First-principles data

C₁₄H₄Te₁₂ (No. 4) by HSE06+D3 → average nearest-neighbor distance at the 2-coordinate Te site 2.098 angstrom